Relaxed structures from a DFT study of F on O's site next to Mg on Al's site in Al2O3 (R-3c)

They can include metastable forms, forms that only their symmetry keeps from distorting, and reference structures, such as a clean host or a free molecule. Many lattices were held, and may come from another functional. Learned potentials proposed many of the starting structures, and made any amorphous part.

A supercell with the defect (75 Al, 1 F, 1 Mg and 113 O atoms, charge -1, net moment 1 μB), relaxed in HSE06:
190
Lattice="4.7596 10.9917 -4.3321 7.1393 -9.6178 -4.3321 -11.8989 -1.374 -4.3321" pbc="T T T"
Al -0.002 0.016 -11.069
Al 0.013 -2.733 -10.59
Al -2.384 1.376 -10.581
Al 2.394 1.379 -10.631
O -3.099 -5.322 -9.765
O -3.106 -2.832 -9.75
O -0.909 -4.101 -9.744
O 1.662 -2.849 -9.746
O -0.726 -1.257 -9.743
O 4.045 -1.279 -9.722
O -3.306 0.004 -9.741
O 1.454 0.01 -9.737
O 6.218 -0.007 -9.742
O 4.038 1.245 -9.717
O -0.746 1.265 -9.725
O -3.113 2.862 -9.742
O 1.654 2.864 -9.729
O -0.926 4.121 -9.738
O -3.106 5.383 -9.743
F -2.859 -7.799 -9.395
Al -4.749 -5.495 -8.899
Al 0.03 -5.478 -8.901
Al -2.373 -1.364 -8.902
Al 2.384 -1.361 -8.908
Al 7.139 -1.372 -8.902
Al -4.756 2.745 -8.9
Al 0.007 2.747 -8.905
Al 4.751 2.743 -8.906
Al -2.383 6.876 -8.901
Al -4.824 -8.27 -8.413
Al -2.372 -4.117 -8.425
Al 2.393 -4.112 -8.422
Al -4.75 0.002 -8.425
Al 0.007 0.004 -8.425
Al 4.76 0 -8.421
Al 9.517 0 -8.424
Al -2.374 4.123 -8.419
Al 2.382 4.119 -8.424
Al -4.76 8.265 -8.421
O -6.449 -8.355 -7.568
O -4.059 -6.751 -7.558
O 0.745 -6.746 -7.576
O -6.226 -5.485 -7.57
O -1.454 -5.494 -7.583
O 3.308 -5.49 -7.575
O -4.026 -4.227 -7.584
O 0.737 -4.226 -7.582
O 5.495 -4.232 -7.573
O -6.407 -2.633 -7.578
O -1.648 -2.635 -7.582
O 3.115 -2.635 -7.573
O 7.869 -2.624 -7.582
O -3.832 -1.374 -7.58
O 0.925 -1.374 -7.581
O 5.683 -1.373 -7.573
O 10.445 -1.363 -7.583
O -6.389 -0.109 -7.601
O -1.647 -0.113 -7.579
O 3.113 -0.115 -7.571
O 7.866 -0.11 -7.578
O -4.016 1.489 -7.585
O 0.73 1.487 -7.572
O 5.488 1.484 -7.571
O 10.227 1.478 -7.56
O 3.302 2.747 -7.568
O 8.044 2.747 -7.58
O -6.196 2.752 -7.592
O -1.454 2.752 -7.573
O -4.021 4.016 -7.577
O 0.73 4.012 -7.574
O 5.487 4.009 -7.572
O -6.405 5.61 -7.576
O -1.646 5.605 -7.576
O 3.105 5.608 -7.573
O -3.831 6.867 -7.58
O 0.922 6.868 -7.581
O -6.417 8.133 -7.575
O -1.642 8.127 -7.574
O -3.89 -9.584 -7.536
O -4.022 9.679 -7.519
O -1.553 -8.337 -7.45
Al -7.145 -6.862 -6.73
Al -2.375 -6.881 -6.739
Al 2.382 -6.87 -6.737
Al -4.758 -2.748 -6.737
Al 0.003 -2.746 -6.741
Al 4.764 -2.746 -6.731
Al 9.518 -2.7 -6.735
Al -7.1 1.371 -6.722
Al -2.373 1.373 -6.737
Al 2.382 1.369 -6.732
Al 7.134 1.372 -6.735
Al -4.751 5.504 -6.738
Al 0.003 5.496 -6.736
Al 4.758 5.495 -6.74
Al -2.387 9.613 -6.731
Al 2.367 -9.624 -6.26
Al -4.759 -5.501 -6.255
Al 0 -5.501 -6.254
Al -2.38 -1.376 -6.259
Al 2.385 -1.376 -6.258
Al 7.136 -1.368 -6.254
Al 0 2.745 -6.257
Al 4.761 2.747 -6.255
Al -4.741 2.76 -6.252
Al -9.419 2.87 -6.313
Al -2.374 6.872 -6.255
Al 2.384 6.87 -6.259
Al 7.14 6.864 -6.255
Al 4.754 -5.492 -6.245
Al -7.131 -1.362 -6.247
O -10.295 -1.603 -5.452
O -7.772 2.694 -5.454
O 4.001 -9.75 -5.406
O 6.315 -8.189 -5.408
O 1.644 -8.132 -5.412
O 3.822 -6.865 -5.409
O -0.913 -6.844 -5.376
O -3.108 -5.604 -5.412
O 1.65 -5.602 -5.409
O 6.396 -5.596 -5.393
O -5.486 -4.013 -5.412
O -0.728 -4.011 -5.417
O 4.028 -4.005 -5.41
O -3.297 -2.752 -5.417
O 1.459 -2.753 -5.422
O -8.054 -2.744 -5.411
O 6.22 -2.745 -5.41
O -5.472 -1.493 -5.417
O -0.731 -1.492 -5.427
O 4.034 -1.483 -5.408
O -7.746 0.149 -5.444
O -3.105 0.109 -5.417
O 1.657 0.106 -5.423
O 6.411 0.112 -5.416
O -5.623 1.394 -5.409
O -0.922 1.368 -5.418
O 3.837 1.38 -5.405
O -3.095 2.64 -5.413
O 1.651 2.636 -5.409
O 6.414 2.637 -5.416
O -0.721 4.231 -5.405
O 4.031 4.235 -5.411
O -5.46 4.254 -5.412
O -3.287 5.5 -5.409
O 1.462 5.498 -5.417
O 6.22 5.489 -5.416
O -0.723 6.755 -5.41
O 4.037 6.76 -5.418
O 1.647 8.345 -5.414
O 6.415 8.312 -5.407
O 3.818 9.601 -5.418
Al 4.709 -8.264 -4.564
Al -2.381 -4.126 -4.573
Al 2.377 -4.117 -4.569
Mg -9.523 -0.008 -4.636
Al -4.758 0.001 -4.573
Al 0.004 -0.018 -4.578
Al 4.763 0.007 -4.562
Al -2.374 4.124 -4.568
Al 2.378 4.121 -4.587
Al 4.768 8.249 -4.576
Al 2.367 -6.864 -4.09
Al -0.005 -2.758 -4.097
Al -4.758 -2.749 -4.092
Al 4.758 -2.743 -4.083
Al -7.143 1.371 -4.082
Al -2.38 1.364 -4.093
Al 2.38 1.378 -4.077
Al 0.006 5.503 -4.086
Al 4.78 5.504 -4.098
O 0.919 -4.13 -3.255
O -1.655 -2.866 -3.252
O -4.027 -1.269 -3.251
O 0.717 -1.289 -3.274
O -1.469 -0.015 -3.257
O 0.71 1.229 -3.288
O -1.661 2.86 -3.253
O 3.124 5.43 -3.267
O 3.104 -5.382 -3.245
O 3.105 -2.858 -3.247
O -6.199 -0.007 -3.243
O 3.304 0.007 -3.241
O -4.021 1.261 -3.239
O 3.117 2.881 -3.234
O 0.944 4.143 -3.241
Al -2.386 -1.38 -2.406
Al 2.358 -1.378 -2.399
Al -0.028 2.727 -2.439
Al -0.013 -0.007 -1.916
